Calculations on NiCoMoSi<sub>6</sub> [No. 107] (-1.5% biaxial strain in the (001) plane) with PET-OMAD-S (machine-learned potential) yield a strain energy per atom of 4.736 meV per atom and a half-trace of the in-plane stress tensor (compression negative) of -3.727 GPa.
Calculations on MoSSe [No. 187] (-2% biaxial strain in the (0001) plane) with PBE+D3(BJ) yield a strain energy per atom of 12.50 meV per atom and a half-trace of the in-plane stress tensor (compression negative) of -5.428 GPa.
Calculations on BaSrZrTiO6 [Pmm2] (-0.75% uniaxial strain along [001]) with rigid-ion Morse (force field) (remark: doubtful) yield a strain energy per atom of 0.654 meV per atom and a uniaxial stress (tension positive) of -2.109 GPa.
With DFT-r2SCAN, we obtain for InScN<sub>2</sub> [No. 166] (-3% uniaxial strain along [0001]) a strain energy per atom of 11.57 meV per atom and a uniaxial stress (tension positive) of -10.17 GPa.